When zincalstibite (Zn2AlSbO12H12) is calculated with r²SCAN+rVV10, the electrons per atom (filled shells, Sb 5p) is 1.1, the band centre from the valence band top (filled shells, Sb 5p) is -6.04 eV, the electrons per atom (filled shells, O 2p) is 5.1, the band centre from the valence band top (filled shells, O 2p) is -3.55 eV, the electrons per atom (filled shells, H 1s) is 0.3 and the band centre from the valence band top (filled shells, H 1s) is -6.44 eV.

When Y2Pt3AlSi4 (space group P-4m2) is calculated with r2SCAN meta-GGA, the electrons per atom (filled shells, Si 3p) is 2.9 and the band centre from the Fermi level (filled shells, Si 3p) is -4.31 eV.

We ran r2SCAN meta-GGA on InAg5La12 (space group Immm, No. 71) and found that its electrons per atom (filled shells, In 5s) is 1.2, its band centre from the Fermi level (filled shells, In 5s) is -5.39 eV, its electrons per atom (filled shells, In 5p) is 2.2 and its band centre from the Fermi level (filled shells, In 5p) is -1.39 eV.

We ran r²SCAN+rVV10 on Tl3RhPa2Se6 (space group C2/m) and found that its electrons per atom (filled shells, Tl 6s) is 1.7, its band centre from the Fermi level (filled shells, Tl 6s) is -5.79 eV, its electrons per atom (filled shells, Tl 6p) is 1.1, its electrons per atom (filled shells, Rh 4d) is 8.2, its band centre from the Fermi level (filled shells, Rh 4d) is -2.62 eV and its electrons per atom (filled shells, Pa 6d) is 2.7.

We ran r2SCAN meta-GGA on Zn2Sn3O8 (space group C2/m) and found that its electrons per atom (filled shells, O 2p) is 5.1 and its band centre from the valence band top (filled shells, O 2p) is -2.46 eV.

When Li4AuI5 (space group R3m) is calculated with r²SCAN+rVV10, the electrons per atom (filled shells, Au 5d) is 9.8, the band centre from the valence band top (filled shells, Au 5d) is -2.97 eV, the electrons per atom (filled shells, I 5p) is 5.6 and the band centre from the valence band top (filled shells, I 5p) is -2.82 eV.

When CuZrP (space group P4/nmm, No. 129) is calculated with r2SCAN meta-GGA, the electrons per atom (filled shells, Zr 4d) is 3.3, the band centre from the Fermi level (filled shells, Zr 4d) is -3.05 eV, the electrons per atom (filled shells, Cu 3d) is 9.6, the band centre from the Fermi level (filled shells, Cu 3d) is -4.33 eV, the electrons per atom (filled shells, P 3p) is 3.9 and the band centre from the Fermi level (filled shells, P 3p) is -5.17 eV.

We ran r2SCAN meta-GGA on Al3Sc7 (space group Immm, No. 71) and found that its electrons per atom (filled shells, Sc 3d) is 1.8, its band centre from the Fermi level (filled shells, Sc 3d) is -1.19 eV, its electrons per atom (filled shells, Al 3p) is 2.8 and its band centre from the Fermi level (filled shells, Al 3p) is -1.83 eV.

We ran r2SCAN meta-GGA on Au6Mg5Sc (space group Immm, No. 71) and found that its electrons per atom (filled shells, Sc 3d) is 2.0, its band centre from the Fermi level (filled shells, Sc 3d) is -2.69 eV, its electrons per atom (filled shells, Au 5d) is 9.8 and its band centre from the Fermi level (filled shells, Au 5d) is -5.09 eV.

We ran r2SCAN meta-GGA on Y6PN2S3 (space group C2/m, No. 12) and found that its electrons per atom (filled shells, Y 4d) is 1.8, its band centre from the Fermi level (filled shells, Y 4d) is -3.55 eV, its electrons per atom (filled shells, P 3p) is 3.9, its band centre from the Fermi level (filled shells, P 3p) is -3.36 eV, its electrons per atom (filled shells, N 2p) is 4.2 and its band centre from the Fermi level (filled shells, N 2p) is -3.77 eV.

When Sn2Cu2Eu (space group C2/m, No. 12) is calculated with r2SCAN meta-GGA, the electrons per atom (filled shells, Eu 5d) is 1.7, the band centre from the Fermi level (filled shells, Eu 5d) is -2.93 eV, the electrons per atom (filled shells, Eu 4f) is 6.8, the band centre from the Fermi level (filled shells, Eu 4f) is -0.32 eV, the electrons per atom (filled shells, Cu 3d) is 9.7 and the band centre from the Fermi level (filled shells, Cu 3d) is -3.21 eV.

When Ga2RhSr (space group R-3m, No. 166) is calculated with r2SCAN meta-GGA, the electrons per atom (filled shells, Rh 4d) is 8.5, the band centre from the Fermi level (filled shells, Rh 4d) is -2.53 eV, the electrons per atom (filled shells, Ga 4s) is 1.2, the band centre from the Fermi level (filled shells, Ga 4s) is -6.72 eV, the electrons per atom (filled shells, Ga 4p) is 2.3 and the band centre from the Fermi level (filled shells, Ga 4p) is -2.91 eV.

We ran r2SCAN meta-GGA on IrNi3La3 (space group Cmcm, No. 63) and found that its electrons per atom (filled shells, Ir 5d) is 8.0 and its band centre from the Fermi level (filled shells, Ir 5d) is -2.69 eV.

When Cu6GeNbS8 (space group P63mc, No. 186) is calculated with r2SCAN meta-GGA, the electrons per atom (filled shells, S 3p) is 4.7 and the band centre from the Fermi level (filled shells, S 3p) is -3.70 eV.

We ran r2SCAN meta-GGA on Al2Au3Ag (space group C2/m, No. 12) and found that its electrons per atom (filled shells, Ag 4d) is 9.8, its band centre from the Fermi level (filled shells, Ag 4d) is -4.91 eV, its electrons per atom (filled shells, Au 5d) is 9.7, its band centre from the Fermi level (filled shells, Au 5d) is -5.18 eV, its electrons per atom (filled shells, Al 3p) is 2.4 and its band centre from the Fermi level (filled shells, Al 3p) is -4.35 eV.

We ran r²SCAN+rVV10 on Ho2LaNa3Te6 (space group C2/m, No. 12) and found that its electrons per atom (filled shells, Te 5p) is 4.8 and its band centre from the valence band top (filled shells, Te 5p) is -1.68 eV.